## bismuth metasilicate (Bi<sub>2</sub>SiO<sub>5</sub>) (Cmc2<sub>1</sub>)
r²SCAN results
maximum distance from Bi to its first-shell neighbors: 2.546 Å

## Rb2LiBi (Cmcm), -2% biaxial strain in the (001) plane
HSE06 results
maximum distance from Bi to its first-shell neighbors: 2.735 Å
perpendicular strain ε<sub>⊥</sub> along the (001) normal: 1.596 %

## In<sub>2</sub>BiSbSe<sub>4</sub> (P2/m), biaxially strained by -1.6% in the (001) plane
r²SCAN results
maximum distance from Bi to its first-shell neighbors: 2.964 Å
perpendicular strain ε<sub>⊥</sub> along the (001) normal: 2.003 %

## SrBi<sub>2</sub>O<sub>4</sub> (C2/m), biaxially strained by +0.75% in the (100) plane
r2SCAN+D3(BJ) results
maximum distance from Bi to its first-shell neighbors: 2.288 Å

## BiNbO4 (Cmc21), +2% biaxial strain in the (001) plane
r²SCAN results
maximum distance from Bi to its first-shell neighbors: 2.869 Å
perpendicular strain ε<sub>⊥</sub> along the (001) normal: -1.352 %

## LaBiAl<sub>2</sub>O<sub>6</sub> (Imm2)
HSE06 results
maximum distance from Bi to its first-shell neighbors: 3.046 Å

## BiSbIn<sub>2</sub>O<sub>6</sub> (Pmn2<sub>1</sub>), +2% [001] uniaxial strain
r²SCAN results
maximum distance from Bi to its first-shell neighbors: 2.220 Å
average lateral strain: -0.621 %

## ScBiSb<sub>2</sub>Se<sub>2</sub>Te<sub>4</sub> (Pm), biaxially strained by +0.5% in the (010) plane
r2SCAN+D3(BJ) results
maximum distance from Bi to its first-shell neighbors: 3.243 Å
perpendicular strain ε<sub>⊥</sub> along the (010) normal: -0.208 %

## Ag<sub>3</sub>Cd<sub>2</sub>BiO<sub>6</sub> (C2/m), biaxially strained by -2% in the (010) plane
r²SCAN results
maximum distance from Bi to its first-shell neighbors: 2.118 Å
perpendicular strain ε<sub>⊥</sub> along the (010) normal: 2.260 %

## Ba2BiTaO6 (C2/m), +2% biaxial strain in the (100) plane
r²SCAN results
maximum distance from Bi to its first-shell neighbors: 2.403 Å
perpendicular strain ε<sub>⊥</sub> along the (100) normal: -1.232 %

## ordered Ti<sub>2</sub>BiSb<sub>2.5</sub>As<sub>0.5</sub> (Amm2), biaxially strained by +1.2% in the (010) plane
r²SCAN results
maximum distance from Bi to its first-shell neighbors: 3.002 Å
perpendicular strain ε<sub>⊥</sub> along the (010) normal: -0.733 %